Simulation summary

Within HSE06 on r2SCAN geometries, an O atom (bonded to 1 In, 1 Ga and 2 Zn; 3.31 Å from the defect) at interstitial H (charge +1; as a hydroxyl; nearest metals Ga at 2.3 Å, In at 2.6 Å, Ga at 2.6 Å, Zn at 2.7 Å and Ga at 2.9 Å) in InGaZnO4 in the amorphous phase (remark: such values missed their lab check; a learned potential made the glass) is found to have a C_Q(¹⁷O) of -2.35 MHz.
HfI4 adsorbed on a full inhibitor layer of bis(dimethylamino)dimethylsilane (bound by SiMe2(NMe2)2 + H* → SiC4H12N* + C2H7N; 2.1 per nm²) on amorphous SiO2 surface with an OH density of 4.1 nm⁻² (1.45 nm² surface unit cell, gas-phase pressure of 10 Pa) was studied in transition-state theory on optB88-vdW//r2SCAN+rVV10 (remark: not checked against measurements; one patch of a glass that a learned potential made; the slab has a lower form; with estimated vibrations), where its log10(equilibrium coverage) of the molecularly adsorbed species at 250 °C, as a fraction of sites and with reactions neglected equals -8.9.